formula	case	theory	remark	net s spin on the atom (in its PAW sphere) [electrons]	net p spin on the atom (in its PAW sphere) [electrons]
underdense amorphous InGaZnO₄ of density 5.53 g/cm³	O atom (neighbours Ga at 2.12 Å (which has 5 O), In at 2.12 Å (6 O), In at 2.17 Å (5 O), In at 2.18 Å (4 O); 3.75 Å from the defect) at an O vacancy holding one H (charge 0; as H on metal; the missing O was bonded to 4 In; nearest metals In at 2.1 Å, In at 2.2 Å, In at 2.6 Å, In at 2.7 Å and Ga at 3.6 Å)	HSE06 on r²SCAN geometries	a learned potential made the glass; this form is never the stable one in HSE06	0.004	0.051